Computed values

PBEsol+DMFT predicts that Mo2Co5Pt [#38] has a maximum long-time d-shell magnetic moment in the paramagnetic phase of 0.357 Bohr magnetons, a max. instantaneous d moment of 1.782 Bohr magnetons and a quasiparticle mass enhancement 1/Z of 1.589.
mTASK gives YSc2GaN4 [#25] a computed bandgap of 3.86 eV.
HSE06 hybrid DFT gives La4Ni3O8 [I4/mmm] an electronic DOS in a window of about ±0.4 eV centered on the Fermi energy of 0.046 states/eV per atom, a spin polarization around the Fermi energy of 96.22 % and a maximum site-projected spin moment of 0.762 Bohr magnetons.
r2SCAN+D3(BJ) gives KAgSe [#129] (shear strain of +3.6% between the [001] and [110] directions) a computed minimum vertical band gap of 0.983 eV.
DFT (PBEsol) predicts that Sr2IrPtGe6 [#38] has a mean atomic volume of 20.0 Å³/atom.
r2SCAN meta-GGA gives chalcopyrite MgSiAs2 [I-42d] a bulk modulus of 66 GPa.
evGW0@r2SCAN predicts that LiCa2PSe [#123] (-1.5% biaxial strain parallel to (001)) has a computed bandgap of 2.80 eV.
r2SCAN meta-GGA predicts that Mo2CoB2 [Immm] (+0.5% biaxial strain in the (001) plane) (remark: without LO-TO splitting) has an ω_max(Γ) of 624 cm^-1.
MACE-MPA-0 (machine-learned potential) gives Y2AuZn [#123] a mean atomic volume of 23.3 Å³/atom.
r2SCAN meta-GGA predicts that Ti2NbZn [#225] has a ΔH_f of -0.06 eV atom⁻¹.
HSEsol predicts that HgMg4STe4 [#160] has a computed minimum vertical band gap of 1.379 eV and a hole effective mass (harmonic mean over directions) of 0.272 m0.
rVV10 predicts that CoPS4 [#12] (remark: doubtful) has an effective mass of electrons of 2.52 m0.
r2SCAN+rVV10 predicts that FeCN2 [#166] (constrained to the MnCN2 lattice) has a net magnetic moment μ of 0.00 μB/atom.
DFT-LDA gives NbTiSiGe3 [#5] (remark: doubtful: it includes the strain energy of another functional's geometry) a ΔH_f of -0.50 eV atom⁻¹.
MGGAC predicts that CdHgMg4S6 [#156] has a hole effective mass (harmonic mean over directions) of 0.592 m0.
HSE06 hybrid DFT gives CsKSe [#129] a computed bandgap of 2.89 eV.